DFT results

compound, system, theory, remark, "classical electron-capture energy barrier from the crossing of the configuration-coordinate curves, initial charge -1 [eV]", Marcus barrier for conduction-band electron capture by the -1 charge state [eV]
m-HfO₂, "carbon-on-oxygen substitution (C_O), O site with 4 Hf ligands, mean bond length 2.20 Å, net spin moment 1 μB when the charge is -1 and 0 μB when it is -2", HSE, "one charge is never the lowest (negative U); such barriers missed their lab check, and real ones can be far lower", 0.81, 0.80